At the r2SCAN+rVV10 level, orthorhombic rubidium palladium selenide (Rb2PdSe2) in Immm, #71 (absolute temperature 300 K) shows a third- to second-order force ratio F3/F2 in percent at classical thermal displacements of 22, a percentage contribution of four-phonon processes to the scattering of heat-carrying phonons of 12 and a percentage contribution of tunneling to thermal conductivity of 3.

At the r2SCAN+U+rVV10 level, triclinic MnC4H4O4·4H2O in P-1, #2 shows a F_vib(50 K) of 204 meV per atom, a F_vib(100 K) of 202 meV per atom, a F_vib(200 K) of 196 meV per atom, a F_vib(298 K) of 186 meV per atom, a F_vib(600 K) of 132 meV per atom and a F_vib(1000 K) of 22 meV per atom.

At the r²SCAN level, orthorhombic cesium beryllium fluoride (CsBeF3) in Pnma, #62 shows a max. phonon frequency of 994 cm^-1, an ωLO,max at Γ of 994 cm^-1, a mean vibrational frequency of 325 cm^-1, a ΘD from the first moment of the phonon DOS of 623 K, a width of the largest phonon bandgap of 63 cm^-1 and a zero-point energy of 60.4 meV per atom.

According to r²SCAN, tetragonal cadmium beryllium oxide (CdBeO2) in I-42d, #122 (remark: signs depend on the cell's orientation) has a d14 coefficient for second-harmonic generation of -4.05 pm/V.

At the r²SCAN level, cadmium metagermanate perovskite in Pnma, #62 (absolute temperature 300 K) shows a lattice thermal conductivity of 7.0 W m⁻¹ K⁻¹, a phonon thermal conductivity of the isotopically pure crystal of 7.1 W m⁻¹ K⁻¹, a lattice thermal conductivity κL for 100 nm grains of 4.6 W m⁻¹ K⁻¹, a lattice thermal diffusivity of 2.2 mm²/s, a ρc_v of 3.14 MJ/(m³ K) and an anharmonic phonon linewidth as a percentage of phonon frequency (weighted by heat capacity) of 2.6.

At the r2SCAN and HSE06 level, orthorhombic Sr3O2(AsO4) in Cmc2_1, #36 shows a stiffness matrix element C44 of 36.5 GPa, a stiffness matrix element C55 of 37.3 GPa and a stiffness matrix element C66 of 17.3 GPa.

According to HSE06 + spin-orbit coupling, hole carriers in monoclinic W2SeS3 in Pm, #6 has a (S²σ/τ)_max at T = 300 K subject to abs(S) ≥ 100 μV/K of 3.4 ×10¹⁰ W/(m K² s), a (S²σ/τ)_max at T = 600 K subject to abs(S) ≥ 100 μV/K of 11 ×10¹⁰ W/(m K² s) and a (S²σ/τ)_max at T = 900 K subject to abs(S) ≥ 100 μV/K of 30 ×10¹⁰ W/(m K² s).

According to r²SCAN, Sc5Ti3N8 in R-3m has a max. phonon frequency of 686 cm^-1, a mean vibrational frequency of 393 cm^-1, a ΘD from the first moment of the phonon DOS of 753 K, a width of the largest phonon bandgap of 0 cm^-1, a zero-point energy of 73.0 meV per atom and a specific heat cv at 298 K of 0.613 J/(g K).

At the r2SCAN+rVV10 and r2SCAN level, orthorhombic BaGeSe2 in Pmc2_1, #26 (remark: signs depend on the cell's orientation) shows a d15 of -11.3 pC/N, a d24 of -4.4 pC/N, a d31 of -0.1 pC/N, a d32 of -1.9 pC/N and a d33 of -1.0 pC/N.

According to r2SCAN+U, Sr(VO)2(PO4)2 in Fdd2 has a max. phonon frequency of 1140 cm^-1, an ωLO,max at Γ of 1129 cm^-1, a mean vibrational frequency of 475 cm^-1, a ΘD from the first moment of the phonon DOS of 910 K, a width of the largest phonon bandgap of 172 cm^-1 and a zero-point energy of 88.3 meV per atom.

At the r2SCAN + spin-orbit coupling level, holes in Y3GaO6 in Cmc21 shows a thermoelectric power (TEP) at 600 K with doping of 1e+18 per cubic centimetre of 727 μV K⁻¹, a thermoelectric power (TEP) at 600 K with doping of 1e+19 per cubic centimetre of 529 μV K⁻¹, a thermoelectric power (TEP) at 600 K with doping of 1e+20 per cubic centimetre of 330 μV K⁻¹ and a thermoelectric power (TEP) at 600 K with doping of 1e+21 per cubic centimetre of 136 μV K⁻¹.

According to r²SCAN, orthorhombic barium tin oxide (BaSn2O3) in Cmcm, #63 has a mean onsite force constant of the barium atoms of 74 N/m, a mean onsite force constant of the tin atoms of 227 N/m and a mean onsite force constant of the oxygen atoms of 143 N/m.

At the HSE06 level, monoclinic titanium tungsten oxide (TiWO4) in P2/m, #10 shows an ε_inf of 10.3, a refractive index of 3.21, a birefringence of 0.322, an electronic zero-frequency reflectivity R(0) of 0.276 and an electronic polarizability of 12.0 Å³ per formula unit.

According to r2SCAN+rVV10, orthorhombic strontium manganese arsenide (Sr3MnAs3) in Pnma, #62 (absolute temperature 300 K) has a frequency below which phonons contribute 50% of κL in 100 nm grains of 50 cm^-1 and a frequency below which phonons contribute 90% of κL in 100 nm grains of 104 cm^-1.

At the r2SCAN+rVV10 and r2SCAN level, orthorhombic Ag3NbSe2S2 in Cmm2, #35 shows a position of the strongest Raman peak of 249 cm^-1, an area percentage of the strongest Raman peak of 18, a Raman scattering efficiency S of the strongest mode of 610 ×10⁻⁹ per cm per sr, a total Raman scattering efficiency S of 3300 ×10⁻⁹ per cm per sr and a mean optical dielectric constant of 5.19.

According to r2SCAN+rVV10, rhombohedral barium magnesium uranium sulfide (Ba3MgUS6) in R-3c, #167 has a root-mean-square displacement of Ba along one axis at 298 K of 0.095 Å, a root-mean-square displacement of Mg along one axis at 298 K of 0.096 Å, a root-mean-square displacement of U along one axis at 298 K of 0.080 Å and a root-mean-square displacement of S along one axis at 298 K of 0.096 Å.